Computed values

formula, space group, system, theory, remark, result, experiment
LiNbSiO5, Pnma, -, "HSE06, on the structure from r²SCAN, of the electrons alone, at long wavelengths", -, n (HSE06) 1.841; birefringence Δn calculated with HSE06 0.106, -
monoclinic AlInK2Sn4, No. 9, "temperature: 900, bands: hse06, carriers: electrons, doping: 19", "strained cells' levels (r²SCAN, without spin-orbit coupling)", -, conduction-band deformation potential 1.3 eV, -
CaInF3, R-3c, -, DFT-r2SCAN, -, net spin moment 0.00 μ_B/atom, -
rhombohedral BaO3Th, No. 167, -, DFT-r2SCAN, -, density 7.54 g cm⁻³; energy relative to competing phases 19 meV/atom; atomization energy per atom 6.92 eV/atom, BaO3Th (perovskite type): density 7.68 g/cm³ (X-ray cell volume)
Ni2Be6Si, I41/amd, "(116) surface, no spin", DFT-r2SCAN, -, surface formation energy 2.11 J/m2, -
tetragonal O6PtTeZn, No. 102, (111)-oriented surface, DFT-r2SCAN, may be polar, surface formation energy 1.40 J/m2, -
BO, Pnnm, -, DFT-HSE06, -, calculated minimum direct energy gap 5.59 eV, -
cubic Pr3SrTe4, No. 221, -, DFT-r2SCAN, -, spectral width of the transparent region above the lowest plasmon frequency 0.00 eV; width of the photon-energy interval showing hyperbolic behaviour 0.00 eV; chroma 31; color coordinate L* 34; a* 19; CIE b* -24, -
tetragonal AlNaO2, No. 122, -, DFT-r2SCAN, -, high-frequency dielectric constant 2.52; frequency of the lowest-lying optical mode 145 1/cm; highest Γ-point phonon frequency including LO–TO splitting 918 1/cm; inverse effective dielectric constant (1/ε_∞ − 1/ε_0) 0.242, -
tetragonal Bi3TeY2, No. 129, "(001)-oriented surface, alternative slab cut", r²SCAN+rVV10, -, surface formation energy 0.73 J/m2, -
orthorhombic CrO12Sr4TiV2, No. 65, -, r²SCAN+U, -, cell volume per atom 11.5 Å3/atom, -
tetragonal AsLaO4, No. 141, (310)-oriented surface, DFT-r2SCAN, -, surface formation energy 0.74 J/m2, -